Computed values

Co in place of Ti at the interface of C54-TiSi2(311) on Si(111) (1.3×10¹⁴ per cm²) was studied in HSE (remark: another sort of site lies lower; an idealized interface; the same calculation in r2SCAN failed its lab check), where its ΦBn equals 0.48 eV and its p-type SBH equals 0.67 eV. Within r2SCAN with HSE06 band edges, Zr on 6H-SiC(0001) (remark: this method failed its lab check) is found to have an n-SBH of 1.03 eV and a p-SBH of 1.88 eV. Within r2SCAN+rVV10 with HSE06 band edges, RuAl(110) on HfO2(210) (polar orthorhombic hafnia structure) is found to have an n-SBH of 2.65 eV. Within r2SCAN with HSE06 band edges, the Zr₂Rh/InGaAs₂(110) metal-semiconductor junction (remark: this method failed its lab check) is found to have an n-SBH of -0.26 eV and a p-SBH of 0.78 eV. Within r2SCAN+rVV10 with HSE06 band edges, Cmcm SrSn(010) on P-31m CaSb2O6(10-11) (remark: this method failed a lab check: a barrier's change between two metals on one substrate) is found to have an n-SBH of 1.52 eV and a p-SBH of 3.29 eV. Within r2SCAN+rVV10 with HSE06 band edges, Tc(0001) (P6₃/mmc) deposited on VFeSb(110) (F4̄3m) (remark: this method failed a lab check: a barrier's change between two metals on one substrate) is found to have an n-SBH of 0.57 eV and a p-SBH of 0.87 eV. Within r2SCAN with HSE06 band edges, the RhSn₂/AlGaN₂(0001) metal-semiconductor junction (remark: this method failed its lab check) is found to have an n-SBH of 1.43 eV and a p-SBH of 2.76 eV. PdAs₂(111) (Pa3̄) deposited on SnSb₂Te₄(0001) (R3̄m) was studied in r2SCAN+rVV10 with HSE06 band edges (remark: this method failed a lab check: a barrier's change between two metals on one substrate), where its n-SBH equals -0.14 eV and its p-SBH equals 0.36 eV. YMg(100) (Pm3̄m) deposited on ScF₃(100) (Pm3̄m) was studied in r2SCAN+rVV10 with HSE06 band edges (remark: this method failed a lab check: a barrier's change between two metals on one substrate), where its n-SBH equals 0.93 eV and its p-SBH equals 7.86 eV. Au(111) on top of YAlO₃(001) (orthorhombic perovskite structure) was studied in r2SCAN+rVV10 with HSE06 band edges, where its n-SBH equals 4.22 eV. LaS(100) (Fm3̄m) deposited on CdSnP₂(100) (I4̄2d) was studied in r2SCAN+rVV10 with HSE06 band edges (remark: this method failed a lab check: a barrier's change between two metals on one substrate), where its n-SBH equals 0.76 eV and its p-SBH equals 0.44 eV. Within r2SCAN+rVV10 with HSE06 band edges, NiGe(101) (Pnma) deposited on GeO₂(110) (P4₂/mnm) (remark: this method failed a lab check: a barrier's change between two metals on one substrate) is found to have an n-SBH of 0.90 eV and a p-SBH of 2.85 eV. Within r2SCAN with HSE06 band edges, the LaOs₂/c-BN(110) metal-semiconductor junction (remark: this method failed its lab check) is found to have an n-SBH of 2.08 eV and a p-SBH of 3.70 eV. Within r2SCAN with HSE06 band edges, the VPt/H-terminated diamond(110) metal-semiconductor junction (remark: this method failed its lab check) is found to have an n-SBH of 4.85 eV and a p-SBH of 0.45 eV. Within r2SCAN+rVV10 with HSE06 band edges, NiSi(001) (Pnma) deposited on ScTaO₄(010) (P2/c) (remark: this method failed a lab check: a barrier's change between two metals on one substrate) is found to have an n-SBH of 0.61 eV and a p-SBH of 5.19 eV. Within r2SCAN+rVV10 with HSE06 band edges, PdCu₃(111) (Pm3̄m) deposited on Cu₂HgSiTe₄(001) (I4̄2m) (remark: this method failed a lab check: a barrier's change between two metals on one substrate) is found to have an n-SBH of 0.02 eV and a p-SBH of 0.67 eV.